Calculated properties

- the gas-phase reaction Mo(EtCp)(CO)2(NO) → Mo(CO)2(NO) + EtCp: r2SCAN-D4//PBE0-D3(BJ) (remark: not checked against measurements) bond dissociation enthalpy at 298 K 465.7 kJ/mol
- gas-phase reaction Sn(CF3)Cl3 → SnCl3 + CF3: PBE0-D3(BJ) bond dissociation enthalpy at 298 K 219.3 kJ/mol, reaction entropy ΔSr (298 K, 1 bar) 181 J/(mol K)
- gas-phase reaction ZnCl2 → ZnCl + Cl: ωB97M-V//PBE0-D3(BJ) bond dissociation enthalpy at 298 K 430.9 kJ/mol, reaction Gibbs free energy at 298 K and 1 bar 390 kJ/mol, reaction Gibbs free energy at 500 K and 1 bar 362 kJ/mol, reaction Gibbs free energy at 700 K and 1 bar 334 kJ/mol
- gas-phase reaction InCl3(NMe3) → InCl3 + NMe3: CCSD(T)//PBE0-D3(BJ) bond dissociation enthalpy at 298 K 156.0 kJ/mol
- the gas-phase reaction Ru(iPrCp)2 → Ru(iPrCp) + iPrCp: ωB97M(2)//PBE0-D3(BJ) (remark: not checked against measurements; far from the other functionals) bond dissociation enthalpy at 298 K 633.3 kJ/mol
- the gas-phase reaction Zn(nPr)Cl → ZnCl + nPr: PBE0-D3(BJ) (remark: the same calculation in ωB97M-V missed its lab check) bond dissociation enthalpy at 298 K 280.5 kJ/mol, reaction entropy ΔSr (298 K, 1 bar) 167 J/(mol K)
- gas-phase reaction Te(SMe)2 → Te(SMe) + SMe: ωB97M-V//PBE0-D3(BJ) (remark: not checked against measurements) bond dissociation enthalpy at 298 K 204.1 kJ/mol, reaction Gibbs free energy at 298 K and 1 bar 154 kJ/mol, reaction Gibbs free energy at 500 K and 1 bar 119 kJ/mol, reaction Gibbs free energy at 700 K and 1 bar 84 kJ/mol
- gas-phase reaction WCl3(NMe2)3 → WCl2(NMe2)3 + Cl: r2SCAN-D4//PBE0-D3(BJ) (remark: the functionals disagree widely) bond dissociation enthalpy at 298 K 304.5 kJ/mol
- gas-phase reaction Ti(nBu)Cl3 → TiCl3 + nBu: PBE0-D3(BJ) bond dissociation enthalpy at 298 K 202.0 kJ/mol, reaction entropy ΔSr (298 K, 1 bar) 187 J/(mol K)
- gas-phase reaction TiCl(OMe)3 → Ti(OMe)3 + Cl: CCSD(T)//PBE0-D3(BJ) bond dissociation enthalpy at 298 K 416.9 kJ/mol
- gas-phase reaction Nb(SiH3)Cl4 → NbCl4 + SiH3: ωB97M(2)//PBE0-D3(BJ) (remark: not checked against measurements) bond dissociation enthalpy at 298 K 145.1 kJ/mol
- gas-phase reaction BMe2(dmp) → BMe2 + dmp, dmp: 3-dimethylaminopropyl: ωB97M-V//PBE0-D3(BJ) (remark: not checked against measurements) bond dissociation enthalpy at 298 K 491.3 kJ/mol, reaction Gibbs free energy at 298 K and 1 bar 417 kJ/mol, reaction Gibbs free energy at 500 K and 1 bar 367 kJ/mol, reaction Gibbs free energy at 700 K and 1 bar 317 kJ/mol
- gas-phase reaction SiF3(iPr-amd) → SiF3 + iPr-amd, iPr-amd: N,N'-diisopropylacetamidinato: ωB97M-V//PBE0-D3(BJ) (remark: not checked against measurements) bond dissociation enthalpy at 298 K 472.5 kJ/mol, reaction Gibbs free energy at 298 K and 1 bar 412 kJ/mol, reaction Gibbs free energy at 500 K and 1 bar 369 kJ/mol, reaction Gibbs free energy at 700 K and 1 bar 327 kJ/mol
- the gas-phase reaction BF3(NHMe2) → BF3 + HNMe2: PBE0-D3(BJ) (remark: this method missed its lab check) bond dissociation enthalpy at 298 K 116.5 kJ/mol, reaction entropy ΔSr (298 K, 1 bar) 169 J/(mol K)
- the gas-phase reaction SiF3(OiPr) → SiF3 + OiPr: CCSD(T)//PBE0-D3(BJ) (remark: not checked against measurements) bond dissociation enthalpy at 298 K 540.8 kJ/mol
- the gas-phase reaction IrCp(CO)(PEt3) → IrCp(CO) + PEt3: ωB97M-V//PBE0-D3(BJ) (remark: not checked against measurements; a ground state's spin is unsure) bond dissociation enthalpy at 298 K 308.3 kJ/mol, reaction Gibbs free energy at 298 K and 1 bar 247 kJ/mol, reaction Gibbs free energy at 500 K and 1 bar 203 kJ/mol, reaction Gibbs free energy at 700 K and 1 bar 160 kJ/mol
- gas-phase reaction Ru(CO)4(PH3) → Ru(CO)3(PH3) + CO: PBE0-D3(BJ) (remark: this method missed its lab check) bond dissociation enthalpy at 298 K 145.6 kJ/mol, reaction entropy ΔSr (298 K, 1 bar) 151 J/(mol K)
- the gas-phase reaction GaH2(OiPr) → GaH(OiPr) + H: ωB97M(2)//PBE0-D3(BJ) (remark: not checked against measurements) bond dissociation enthalpy at 298 K 335.5 kJ/mol
- the gas-phase reaction Ag(hfac)(NCMe) → Ag(hfac) + MeCN, NCMe: acetonitrile, hfac: hexafluoroacetylacetonato: CCSD(T)//PBE0-D3(BJ) (remark: not checked against measurements) bond dissociation enthalpy at 298 K 98.1 kJ/mol
- gas-phase reaction InMe(OH)2 → InMe(OH) + OH: r2SCAN-D4//PBE0-D3(BJ) (remark: not checked against measurements) bond dissociation enthalpy at 298 K 350.0 kJ/mol
- gas-phase reaction BrF3 → BrF2 + F: ωB97M-V//PBE0-D3(BJ) (remark: not checked against measurements) bond dissociation enthalpy at 298 K 234.7 kJ/mol, reaction Gibbs free energy at 298 K and 1 bar 193 kJ/mol, reaction Gibbs free energy at 500 K and 1 bar 164 kJ/mol, reaction Gibbs free energy at 700 K and 1 bar 136 kJ/mol
- gas-phase reaction YCp3(C2H4) → YCp3 + C2H4: CCSD(T)//PBE0-D3(BJ) (remark: not checked against measurements) bond dissociation enthalpy at 298 K 17.9 kJ/mol
- gas-phase reaction ZnCl(OMe) → ZnCl + OMe: CCSD(T)//PBE0-D3(BJ) (remark: not checked against measurements) bond dissociation enthalpy at 298 K 357.1 kJ/mol
- gas-phase reaction ZnH(OEt) → ZnH + OEt: ωB97M-V//PBE0-D3(BJ) (remark: not checked against measurements; unsure, as CCSD(T) disagrees) bond dissociation enthalpy at 298 K 359.7 kJ/mol, reaction Gibbs free energy at 298 K and 1 bar 314 kJ/mol, reaction Gibbs free energy at 500 K and 1 bar 282 kJ/mol, reaction Gibbs free energy at 700 K and 1 bar 249 kJ/mol
- gas-phase reaction GeF4(PMe3) → GeF4 + PMe3: ωB97M-V//PBE0-D3(BJ) (remark: not checked against measurements) bond dissociation enthalpy at 298 K 76.0 kJ/mol, reaction Gibbs free energy at 298 K and 1 bar 31 kJ/mol, reaction Gibbs free energy at 500 K and 1 bar -1 kJ/mol, reaction Gibbs free energy at 700 K and 1 bar -34 kJ/mol
- gas-phase reaction TaF5(NH3) → TaF5 + NH3: ωB97M(2)//PBE0-D3(BJ) (remark: not checked against measurements) bond dissociation enthalpy at 298 K 131.2 kJ/mol
- gas-phase reaction CuBr → Cu + Br: r2SCAN-D4//PBE0-D3(BJ) bond dissociation enthalpy at 298 K 327.4 kJ/mol
- gas-phase reaction HfCp(OMe)3 → HfCp(OMe)2 + OMe: r2SCAN-D4//PBE0-D3(BJ) (remark: not checked against measurements) bond dissociation enthalpy at 298 K 442.7 kJ/mol
- the gas-phase reaction MoO(OtBu)4 → MoO(OtBu)3 + OtBu: PBE0-D3(BJ) (remark: not checked against measurements) bond dissociation enthalpy at 298 K 230.7 kJ/mol, reaction entropy ΔSr (298 K, 1 bar) 223 J/(mol K)
- the gas-phase reaction AsMe2(iBu) → AsMe2 + iBu: ωB97M(2)//PBE0-D3(BJ) bond dissociation enthalpy at 298 K 272.2 kJ/mol
- the gas-phase reaction ZrCl3(NHEt) → ZrCl3 + NHEt: CCSD(T)//PBE0-D3(BJ) (remark: not checked against measurements) bond dissociation enthalpy at 298 K 400.2 kJ/mol
- gas-phase reaction Se(SiMe3)Cl → SeCl + SiMe3: ωB97M(2)//PBE0-D3(BJ) bond dissociation enthalpy at 298 K 334.7 kJ/mol